First-principles data

Pt3Rh2 [I4/mmm, tetragonal] / r2SCAN / absorption cross section per unit volume of a small sphere in water from 400 to 700 nm: 8.8 μm²/μm³ / absorption cross section per unit volume of a small sphere in water from 700 to 1350 nm: 1.6 μm²/μm³
CrGdB4 [Pbam, orthorhombic] / r2SCAN / volume: 10.0 Å^3/atom
Ga2In3NiY3 [P-62m, hexagonal] / r2SCAN / dip position in the reflection spectrum: 540 nm / reflectivity at the dip wavelength: 46 %
LiSeH·H2O [C2/m, monoclinic] / r2SCAN+rVV10 shifted to the HSE06 gap / direct optical absorption onset E_onset at 1 μm⁻¹: 4.64 eV / calculated offset of the absorption onset above the band gap: 0.05 eV / direct optical absorption onset E_onset at 10 μm⁻¹: 5.24 eV / direct absorption coefficient at 589 nm: 0.00 per μm / theoretical maximum power conversion efficiency of a 0.5 μm thick solar cell from direct absorption: 0.0 %
Co2Ca2Si2C [C2/m, monoclinic] / r2SCAN / second-order elastic constant C44: 60.6 GPa / second-order elastic constant C55: 61.7 GPa / second-order elastic constant C66: 82.0 GPa / second-order elastic constant C15: -19.7 GPa / second-order elastic constant C25: 0.8 GPa / second-order elastic constant C35: 9.3 GPa
Ca4Pd3Ge [Pmm2] / r2SCAN / imaginary part of the interband dielectric function at 3 eV: 7.5 / imaginary part of the interband dielectric function at 5 eV: 4.4
CaNbO2N [Pmc21] / r2SCAN shifted to the HSE06 gap / direct optical absorption onset E_onset at 1 μm⁻¹: 3.10 eV / calculated offset of the absorption onset above the band gap: 0.33 eV / direct optical absorption onset E_onset at 10 μm⁻¹: 3.43 eV / direct absorption coefficient at 589 nm: 0.00 per μm / theoretical maximum power conversion efficiency of a 0.5 μm thick solar cell from direct absorption: 3.2 %
Sn6TeSe5 [C2/m, monoclinic] / r2SCAN+rVV10 / E_f: -0.40 eV/atom
CoHf3Si3 [C2/m, monoclinic] / r2SCAN / net spin moment: 0.00 Bohr magnetons per atom
MgCoPdO4 [Imma] / r2SCAN+U / bulk modulus B0: 161 GPa
DyCo(CN)6 [P63/mmc] / r2SCAN / G: 16.0 GPa / Young's modulus of elasticity: 43.8 GPa / Poisson's ratio (μ): 0.37 / density: 2.03 g/cm^3 / hydrostatic bulk modulus: 55.5 GPa / universal elastic anisotropy index: 4.9
Au3Er [Pmmn, orthorhombic] / r2SCAN / N_5d(EF) of Er in states/(eV·Er atom): 0.54 / N_5d(EF) of Au in states/(eV·Au atom): 0.056
Cu4Y2LaGe4 [Immm, orthorhombic] / r2SCAN / number of electrons in occupied 5d states per La atom: 2.4 / EF-referenced center of mass of the occupied La 5d partial DOS: -2.58 eV / number of electrons in occupied 4f states per La atom: 0.2 / EF-referenced center of mass of the occupied La 4f partial DOS: -1.86 eV / number of electrons in occupied 4d states per Y atom: 2.2 / EF-referenced center of mass of the occupied Y 4d partial DOS: -2.68 eV
ZnCu2Y3 [P-3m1, trigonal] / r2SCAN / second-order elastic constant C11: 122 GPa / second-order elastic constant C12: 47.9 GPa / second-order elastic constant C13: 44.4 GPa / second-order elastic constant C33: 126 GPa / second-order elastic constant C44: 34.7 GPa / second-order elastic constant C14: -2.9 GPa
AlPtHf [P-62m, hexagonal] / r2SCAN / bulk modulus B0: 175 GPa
Ga2InMg3 [P4/mmm, tetragonal] / r2SCAN / volume: 19.9 Å^3/atom